According to MACE-MPA-0 (machine-learned potential), a neutral B vacancy (site 2 of 2) in Cd5B3O9Cl (space group Cm) (36-atom cell, from the pure elements) has an E_f of 8.2 eV.
According to HSE06, a neutral F vacancy in Rb2TeO2F4 (space group I4/m) (36-atom cell, from the pure elements) (remark: doubtful: it includes the strain energy of another functional's geometry) has an E_f of 4.0 eV.
At the r²SCAN+D3(BJ) level, a neutral missing S atom (site 2 of 3) in trigonal Zr2TiS6 (space group P-3m1) (pure-element reservoirs, 36-atom supercell) shows an E_f of 4.0 eV.
At the GAM level, a neutral O vacancy (site 3 of 4) in CdZn6O7 (space group C2) (28-atom cell, from the pure elements) (remark: doubtful: it includes the strain energy of another functional's geometry) shows an E_f of 3.2 eV.
At the vdW-DF-cx level, a neutral N interstitial in tetragonal Ru3CoNiAl5 (space group P4mm) (pure-element reservoirs, 40-atom supercell) (remark: doubtful: it includes the strain energy of another functional's geometry) shows an E_f of 0.8 eV.
At the LDA level, a neutral H interstitial in monoclinic HfTi2GeO8 (space group Pm) (pure-element reservoirs, 24-atom supercell) (remark: doubtful: it includes the strain energy of another functional's geometry) shows an E_f of 0.6 eV.
According to MACE-MPA-0 (machine-learned potential), a neutral missing Mo atom (site 4 of 4) in tetragonal Ta3Mo5 (space group I4mm) (32-atom supercell, Mo-rich conditions) has an E_f of 3.5 eV.
At the PBEsol level, a neutral H interstitial in CaFeO3 (space group Pnma) (40-atom cell, from the pure elements) shows an E_f of -0.3 eV.
According to MACE-MPA-0 (machine-learned potential), a neutral Ir vacancy (site 2 of 4) in ZrTa2Ir9 (space group P4/mmm) (24-atom cell, from the pure elements) has an E_f of 2.9 eV.
According to MACE-MPA-0 (machine-learned potential), a neutral missing O atom (site 2 of 2) in orthorhombic NaBaTa2O6 (space group Cmmm) (pure-element reservoirs, 30-atom supercell) has an E_f of 6.6 eV.
According to PET-MAD-S 1.6 (machine-learned potential), neutral In on the Sb site (site 3 of 5) in trigonal InSb5Te9 (space group P3m1) (pure-element reservoirs, 45-atom supercell) (remark: doubtful: it includes the strain energy of another functional's geometry) has an E_f of -0.6 eV.
According to PET-OMAD-S (machine-learned potential), a neutral B interstitial in rhombohedral NbMo7 (space group R-3m) (32-atom supercell, Nb-rich conditions) has an E_f of 1.4 eV.
At the rVV10 level, neutral Mn on the Sr site in rhombohedral SrB2MnO6 (space group R-3) (pure-element reservoirs, 40-atom supercell) (remark: doubtful: it includes the strain energy of another functional's geometry) shows an E_f of 4.8 eV.
According to MS0, neutral Cu on the Pd site (next to 3 Cu, 5 In and 3 Ni) in trigonal PdNiCuIn2 (space group P3m1) (pure-element reservoirs, 30-atom supercell) (remark: doubtful: it includes the strain energy of another functional's geometry) has an E_f of 0.8 eV.
At the PBEsol level, a neutral missing Ta atom (site 4 of 4) in monoclinic Hf3Ta4NbC8 (space group Cm) (pure-element reservoirs, 48-atom supercell) shows an E_f of 5.0 eV.
At the r2SCAN level, a neutral Si vacancy (site 2 of 2) in MgZnSiO4 (space group Cm) (28-atom cell, from the pure elements) shows an E_f of 12.4 eV.
According to r²SCAN+D3(BJ), the neutral Zr self-interstitial in orthorhombic ZrSnS3Se (space group Pmn2_1) (pure-element reservoirs, 24-atom supercell) has an E_f of -3.7 eV.
According to r2SCAN, a neutral missing S atom (site 2 of 6) in monoclinic NbW3S6Te2 (space group Cm) (pure-element reservoirs, 24-atom supercell) (remark: doubtful: it includes the strain energy of another functional's geometry) has an E_f of 3.3 eV.
According to PBEsol, neutral Cr on the Mo site in tetragonal Mo2CrPtN (space group P4/mmm) (pure-element reservoirs, 30-atom supercell) has an E_f of 0.1 eV.
According to r2SCAN, neutral Cu on the Pd site in orthorhombic La5PdCu2 (space group Fmmm) (pure-element reservoirs, 32-atom supercell) has an E_f of 1.4 eV.
At the r²SCAN+rVV10 level, a neutral missing Se atom (site 2 of 6) in trigonal ordered SnS0.8Se1.2 (space group P3m1) (pure-element reservoirs, 45-atom supercell) shows an E_f of 1.6 eV.
According to HSE06, a neutral Sc interstitial in ScHfZr6 (space group Amm2) (32-atom cell, from the pure elements) (remark: doubtful: it includes the strain energy of another functional's geometry) has an E_f of 3.5 eV.
At the r²SCAN+SOC level, neutral Pt on the Ga site (5-fold site) in tetragonal La2Pt4ZnGa3 (space group P-4m2) (pure-element reservoirs, 30-atom supercell) (remark: doubtful: it includes the strain energy of another functional's geometry) shows an E_f of 0.6 eV.
At the PET-OMat-S (machine-learned potential) level, a neutral missing Si atom (next to 4 Mo, 6 Si, 1 Ta and 1 Ti) in orthorhombic TiMo2TaSi4 (space group Pmm2) (pure-element reservoirs, 32-atom supercell) shows an E_f of 2.2 eV.